formula; space group; case; method; remark; E_form [eV]
Y2Sc2InN5; Cm, No. 8; neutral indium-on-scandium antisite defect (site 2 of 2), pure-element reservoirs, 30-atom supercell; DFT (PBEsol); -; 4.4
InGa2Al3N6; P3m1, No. 156; neutral gallium-on-aluminum antisite defect (site 3 of 3), pure-element reservoirs, 36-atom supercell; MACE-MPA-0 (machine-learned potential); -; 1.8
ordered W0.5Mo0.5N; P3m1, No. 156; neutral tungsten vacancy (site 1 of 2), pure-element reservoirs, 32-atom supercell; DFT-LDA; doubtful: it includes the strain energy of another functional's geometry; 1.3
Ag2ReTcO8; I-4; neutral Ag vacancy (site 1 of 2), 24-atom cell, from the pure elements; MACE-MPA-0 (machine-learned potential); -; 0.5
AgBiAsI; R3m, No. 160; neutral arsenic vacancy, pure-element reservoirs, 28-atom supercell; PW91; doubtful: it includes the strain energy of another functional's geometry; 0.8
ordered Sn0.2Ge0.8S0.2Te0.8; Cm, No. 8; neutral tellurium vacancy (site 1 of 4), pure-element reservoirs, 30-atom supercell; PET-OMat-S (machine-learned potential); -; 1.9
Hf2ZrTiO8; I-42m; neutral O vacancy (4-fold site), 24-atom cell, from the pure elements; r2SCAN meta-GGA; -; 6.0
rock-salt ZnO; -; neutral oxygen vacancy, 32-atom simulation cell, Zn-rich chemical potentials; PET-OMat-S+D3(BJ) (machine-learned potential); -; 1.6